Calculated properties

* LaCr2B6 (Immm): DFT-r2SCAN shear modulus μ 188 GPa, Young's modulus 427 GPa
* rhombohedral La$_{6}$TaO$_{12}$ (R$\bar{3}$): r²SCAN+rVV10 V/N 16 Å^3/atom
* tetragonal Ga$_{2}$TeS$_{2}$ (I4$_{1}$md): DFT-r2SCAN V/N 26 Å^3/atom
* tetragonal TaAl$_{2}$ (I4$_{1}$/amd): r²SCAN, from the Fermi surface mean intraband plasma frequency 3.00 eV
* triclinic Zr$_{15}$VO$_{32}$ (P1): DFT-r2SCAN computed VBM–CBM gap 0.8 eV
* cubic PbCd$_{12}$Zn$_{3}$S$_{16}$ (I$\bar{4}$3m): r²SCANh V/N 25 Å^3/atom
* orthorhombic Ba$_{4}$Ag$_{4}$Ge$_{2}$Te$_{9}$ (Pbam): DFT-r2SCAN V/N 33 Å^3/atom
* trigonal Sc$_{3}$As$_{2}$S (P$\bar{3}$m1): DFT-r2SCAN V/N 20 Å^3/atom
* monoclinic BaGa$_{2}$O$_{4}$ (100) surface (P2$_{1}$): DFT-r2SCAN (remark: perhaps lowered by a distortion) E$_{surf}$ 1.2 J m-2
* AgGaSeS (Cc), (010) surface: HSE06, as a correction to r²SCAN+rVV10 ionization energy (HSE06) 6.18 eV, electron affinity χ of the lowest-energy surface calculated with HSE06 4.27 eV
* tetragonal SrRu$_{2}$Sb$_{2}$ (I4/mmm): DFT-PBEsol bulk elastic modulus 93 GPa
* tetragonal Zr$_{4}$Cu$_{3}$ (I4/mmm): DFT-r2SCAN E$_{form}$ -0.1 eV/atom
* cubic Cs$_{2}$HgTe (Fm$\bar{3}$m): r²SCANh computed E$_{g}$ (direct) 2.79 eV, mass density 5.42 g/cm^3, signed distance to the hull of all other phases (positive above) 9 meV atom⁻¹
* monoclinic GeSiSe$_{3}$ (201) surface (C2/m): HSE06, as a correction to r²SCAN+rVV10 ionization energy (HSE06) 6.00 eV, EA (HSE06) 4.54 eV
* orthorhombic ZnGaAlO$_{4}$ (100) surface (Cmcm): DFT-r2SCAN ionization energy 6.7 eV
* CaAsI (P21/m): DFT-r2SCAN bulk elastic modulus 20 GPa